{"compound": "a-In-Ga-O (cation ratio In:Ga = 2:1)", "system": "O atom (bonded to 3 In at 2.06 to 2.12 Å), no defects, quench #7", "method": "HSE06 on r2SCAN geometries", "remark": "such values missed their lab check; a learned potential made the glass", "¹⁷O quadrupole coupling constant (C_Q) [MHz]": 6.11}
{"compound": "a-Ga-Zn-O (cation ratio Ga:Zn = 2:1)", "system": "O atom (bonded to 2 Ga; 3.48 Å from the defect) at interstitial H (charge -1; as a hydroxyl; nearest metals Ga at 2.5 Å, Ga at 2.5 Å, Ga at 2.6 Å, Ga at 3.0 Å and Ga at 3.1 Å)", "method": "HSE06 on r2SCAN geometries", "remark": "such values missed their lab check; a learned potential made the glass; metals trap two of the electrons; includes a lasting rearrangement of the glass", "¹⁷O quadrupole coupling constant (C_Q) [MHz]": -5.63}
{"compound": "amorphous mixed oxide of indium, gallium and zinc in the atomic proportions 3:2:1", "system": "O atom (bonded to 3 In and 1 Ga; 2.86 Å from the defect) at an O vacancy holding two H (charge +2; as one H on metal and a hydroxyl; the missing O was bonded to 2 In and 1 Ga; nearest metals In at 2.0 Å, In at 2.1 Å, Ga at 2.8 Å, Ga at 3.0 Å and Ga at 3.4 Å)", "method": "HSE06 on r2SCAN geometries", "remark": "such values missed their lab check; a learned potential made the glass", "¹⁷O quadrupole coupling constant (C_Q) [MHz]": 3.91}
{"compound": "amorphous In-Ga-Zn oxide (In:Ga:Zn = 1:3:2)", "system": "O atom (bonded to 2 Ga and 1 Zn; 4.00 Å from the defect) at interstitial H (charge -1; as H on metal; nearest metals Zn at 1.6 Å, Ga at 1.9 Å, Ga at 2.7 Å, Zn at 2.7 Å and Zn at 3.6 Å)", "method": "HSE06 on r2SCAN geometries", "remark": "such values missed their lab check; a learned potential made the glass; usually not the lowest form at this charge", "¹⁷O quadrupole coupling constant (C_Q) [MHz]": 6.16}
{"compound": "amorphous mixed oxide of indium, gallium and zinc in the atomic proportions 2:3:1", "system": "O atom (bonded to 3 Ga; to 2 Ga and 1 Zn without the defect; 3.19 Å from the defect) at an O vacancy holding two H (charge +2; as one H on metal and a hydroxyl; the missing O was bonded to 1 In and 2 Ga; nearest metals Ga at 1.9 Å, In at 1.9 Å, Ga at 3.1 Å, Ga at 3.2 Å and Ga at 3.6 Å)", "method": "r2SCAN", "remark": "such values missed their lab check; a learned potential made the glass; includes a lasting rearrangement of the glass; the sign means little, as η is near 1", "¹⁷O quadrupole coupling constant (C_Q) [MHz]": 3.90, "electric field gradient asymmetry parameter": 0.93}
{"compound": "a-In-Zn-O (cation ratio In:Zn = 1:5)", "system": "O atom (bonded to 1 In and 3 Zn; 3.42 Å from the defect) at an O vacancy (charge +2; the missing O was bonded to 1 In and 3 Zn; nearest metals Zn at 2.0 Å, Zn at 2.2 Å, Zn at 2.5 Å, In at 2.6 Å and In at 3.3 Å)", "method": "LAK on r2SCAN geometries", "remark": "such values missed their lab check; a learned potential made the glass", "¹⁷O quadrupole coupling constant (C_Q) [MHz]": 2.69}
{"compound": "a-In-Zn-O (cation ratio In:Zn = 5:1)", "system": "O atom (bonded to 4 In; 3.49 Å from the defect) at an O vacancy holding one H (charge +1; as H on metal; the missing O was bonded to 3 In and 1 Zn; nearest metals In at 2.1 Å, In at 2.2 Å, In at 2.6 Å, Zn at 3.3 Å and In at 3.4 Å)", "method": "LAK on r2SCAN geometries", "remark": "such values missed their lab check; a learned potential made the glass", "¹⁷O quadrupole coupling constant (C_Q) [MHz]": 1.66}
{"compound": "a-Ga-Zn-O (cation ratio Ga:Zn = 1:2)", "system": "O atom (bonded to 1 Ga and 3 Zn at 1.87 to 2.12 Å), no defects, quench #4", "method": "r2SCAN", "remark": "such values missed their lab check; a learned potential made the glass; the sign means little, as η is near 1", "¹⁷O quadrupole coupling constant (C_Q) [MHz]": 5.29, "electric field gradient asymmetry parameter": 0.90}
{"compound": "a-In-Ga-O (cation ratio In:Ga = 1:1)", "system": "O atom (of a hydroxyl; neighbours Ga at 1.95 Å (which has 5 O), In at 2.16 Å (5 O); H at 0.975 Å; 0.98 Å from the defect) at interstitial H (charge +1; as a hydroxyl; nearest metals Ga at 2.4 Å, Ga at 2.4 Å, In at 2.8 Å, In at 2.9 Å and Ga at 3.0 Å)", "method": "LAK on r2SCAN geometries", "remark": "such values missed their lab check; a learned potential made the glass; includes a lasting rearrangement of the glass", "¹⁷O quadrupole coupling constant (C_Q) [MHz]": -5.13, "electric field gradient asymmetry parameter": 0.80}
{"compound": "a-Ga-Zn-O (cation ratio Ga:Zn = 1:1)", "system": "O atom (bonded to 1 Ga and 3 Zn at 1.90 to 2.03 Å), no defects, quench #3", "method": "HSE06 on r2SCAN geometries", "remark": "such values missed their lab check; a learned potential made the glass", "¹⁷O quadrupole coupling constant (C_Q) [MHz]": 3.07}
{"compound": "amorphous mixed oxide of indium, gallium and zinc in the atomic proportions 1:1:2", "system": "O atom (bonded to 1 Ga and 2 Zn; 3.74 Å from the defect) at an O vacancy holding two H (charge +2; as one H on metal and a hydroxyl; the missing O was bonded to 1 Ga and 2 Zn; nearest metals Ga at 1.9 Å, Zn at 2.0 Å, Zn at 2.5 Å, Ga at 3.3 Å and Zn at 3.4 Å)", "method": "r2SCAN", "remark": "such values missed their lab check; a learned potential made the glass", "¹⁷O quadrupole coupling constant (C_Q) [MHz]": 2.96, "electric field gradient asymmetry parameter": 0.43}
{"compound": "non-crystalline InGaZnO4 formed by cooling at 3 kelvin per picosecond", "system": "O atom (bonded to 1 In, 1 Ga and 1 Zn; 2.73 Å from the defect) at an O vacancy holding one H (charge -1; as H on metal; the missing O was bonded to 1 In, 1 Ga and 2 Zn; nearest metals Zn at 1.3 Å, Ga at 1.9 Å, Zn at 1.9 Å, In at 2.6 Å and Ga at 3.2 Å)", "method": "r2SCAN", "remark": "such values missed their lab check; a learned potential made the glass; it may ionize in a larger cell; metals trap two of the electrons, and in HSE06 such forms are almost never as stable as charge +1; the sign means little, as η is near 1", "¹⁷O quadrupole coupling constant (C_Q) [MHz]": 4.22, "electric field gradient asymmetry parameter": 0.92}
{"compound": "amorphous mixed oxide of indium, gallium and zinc in the atomic proportions 1:4:1", "system": "O atom (neighbours Ga at 1.86 Å (which has 4 O), Ga at 1.89 Å (4 O), Ga at 2.06 Å (4 O); H at 2.28 Å; 2.28 Å from the defect) at interstitial H (charge -1; as H on metal; nearest metals Ga at 1.7 Å, Ga at 1.8 Å, Ga at 2.6 Å, Zn at 2.7 Å and In at 3.1 Å)", "method": "HSE06 on r2SCAN geometries", "remark": "such values missed their lab check; a learned potential made the glass; usually not the lowest form at this charge", "¹⁷O quadrupole coupling constant (C_Q) [MHz]": 5.58, "electric field gradient asymmetry parameter": 0.33}
{"compound": "a-In-Ga-O (cation ratio In:Ga = 3:1)", "system": "O atom (neighbours In at 2.08 Å (which has 6 O), In at 2.09 Å (6 O), In at 2.19 Å (6 O); 2.63 Å from the defect) at interstitial H (charge -1; as H on metal; nearest metals In at 1.8 Å, Ga at 2.1 Å, In at 2.7 Å, In at 2.9 Å and In at 3.3 Å)", "method": "r2SCAN", "remark": "such values missed their lab check; a learned potential made the glass; usually not the lowest form at this charge", "¹⁷O quadrupole coupling constant (C_Q) [MHz]": -3.79, "electric field gradient asymmetry parameter": 0.63}
{"compound": "amorphous In-Ga-Zn oxide (In:Ga:Zn = 4:1:1)", "system": "O atom (neighbours In at 2.19 Å (which has 5 O), In at 2.25 Å (5 O), In at 2.29 Å (5 O), In at 2.32 Å (6 O); 1.68 Å from the defect) at an O vacancy (charge +2; the missing O was bonded to 4 In; nearest metals In at 2.0 Å, In at 2.3 Å, In at 2.5 Å, In at 2.6 Å and In at 3.1 Å)", "method": "LAK on r2SCAN geometries", "remark": "such values missed their lab check; a learned potential made the glass; includes a lasting rearrangement of the glass", "¹⁷O quadrupole coupling constant (C_Q) [MHz]": -0.89, "electric field gradient asymmetry parameter": 0.68}
{"compound": "a-In-Zn-O (cation ratio In:Zn = 1:2)", "system": "O atom (bonded to 2 In and 2 Zn at 2.04 to 2.15 Å), no defects, quench #3", "method": "r2SCAN", "remark": "such values missed their lab check; a learned potential made the glass", "¹⁷O quadrupole coupling constant (C_Q) [MHz]": 1.56, "electric field gradient asymmetry parameter": 0.26}
{"compound": "non-crystalline Ga2O3", "system": "O atom (bonded to 3 Ga; 2.66 Å from the defect) at interstitial H (charge -1; as a hydroxyl; nearest metals Ga at 2.3 Å, Ga at 2.5 Å, Ga at 2.7 Å, Ga at 2.8 Å and Ga at 3.0 Å)", "method": "HSE06 on r2SCAN geometries", "remark": "such values missed their lab check; a learned potential made the glass; metals trap two of the electrons; includes a lasting rearrangement of the glass", "¹⁷O quadrupole coupling constant (C_Q) [MHz]": 5.68}
{"compound": "a-In-Zn-O (cation ratio In:Zn = 1:3)", "system": "O atom (bonded to 2 In and 2 Zn; 3.10 Å from the defect) at interstitial H (charge +1; as a hydroxyl; nearest metals Zn at 2.3 Å, Zn at 2.5 Å, In at 2.8 Å, In at 2.8 Å and In at 3.0 Å)", "method": "HSE06 on r2SCAN geometries", "remark": "such values missed their lab check; a learned potential made the glass; includes a lasting rearrangement of the glass", "¹⁷O quadrupole coupling constant (C_Q) [MHz]": 3.59}
{"compound": "amorphous mixed oxide of indium, gallium and zinc in the atomic proportions 2:1:2", "system": "O atom (bonded to 3 In and 1 Zn; 2.74 Å from the defect) at an O vacancy (charge +2; the missing O was bonded to 1 In and 3 Zn; nearest metals Zn at 1.9 Å, Zn at 2.4 Å, Zn at 2.4 Å, In at 2.6 Å and Zn at 3.1 Å)", "method": "LAK on r2SCAN geometries", "remark": "such values missed their lab check; a learned potential made the glass", "¹⁷O quadrupole coupling constant (C_Q) [MHz]": -2.39}
{"compound": "a-Ga-Zn-O (cation ratio Ga:Zn = 5:1)", "system": "O atom (bonded to 3 Ga; 3.68 Å from the defect) at interstitial H (charge -1; as a hydroxyl; nearest metals Ga at 2.3 Å, Ga at 2.4 Å, Ga at 2.6 Å, Ga at 2.7 Å and Zn at 3.1 Å)", "method": "LAK on r2SCAN geometries", "remark": "such values missed their lab check; a learned potential made the glass; metals trap two of the electrons", "¹⁷O quadrupole coupling constant (C_Q) [MHz]": 5.35}
{"compound": "amorphous In-Ga-Zn oxide (In:Ga:Zn = 5:1:3)", "system": "O atom (bonded to 2 In and 2 Zn; 3.40 Å from the defect) at interstitial H (charge -1; as a hydroxyl; nearest metals Zn at 2.3 Å, Zn at 2.4 Å, In at 2.5 Å, Zn at 2.7 Å and Ga at 2.8 Å)", "method": "r2SCAN", "remark": "such values missed their lab check; a learned potential made the glass; the structure isn't a minimum in HSE06; it may ionize in a larger cell; metals trap two of the electrons, and in HSE06 such forms are almost never as stable as charge +1; includes a lasting rearrangement of the glass", "¹⁷O quadrupole coupling constant (C_Q) [MHz]": 2.56, "electric field gradient asymmetry parameter": 0.60}
{"compound": "a-In-Zn-O (cation ratio In:Zn = 2:1)", "system": "O atom (bonded to 2 In and 2 Zn at 1.89 to 2.19 Å), no defects, quench #5", "method": "HSE06 on r2SCAN geometries", "remark": "such values missed their lab check; a learned potential made the glass", "¹⁷O quadrupole coupling constant (C_Q) [MHz]": 2.28}
{"compound": "amorphous In-Ga oxide (In:Ga = 1:2)", "system": "O atom (bonded to 1 In and 2 Ga at 1.85 to 2.18 Å), defect-free, quenched sample 6", "method": "HSE06 on r2SCAN geometries", "remark": "such values missed their lab check; a learned potential made the glass", "¹⁷O quadrupole coupling constant (C_Q) [MHz]": 4.43}
{"compound": "amorphous mixed oxide of indium, gallium and zinc in the atomic proportions 1:3:6", "system": "O atom (bonded to 1 In and 4 Zn; 3.10 Å from the defect) at interstitial H (charge +1; as a hydroxyl; nearest metals Zn at 2.4 Å, Zn at 2.4 Å, Zn at 2.5 Å, In at 2.8 Å and Ga at 2.8 Å)", "method": "r2SCAN", "remark": "such values missed their lab check; a learned potential made the glass; includes a lasting rearrangement of the glass", "¹⁷O quadrupole coupling constant (C_Q) [MHz]": 1.53, "electric field gradient asymmetry parameter": 0.29}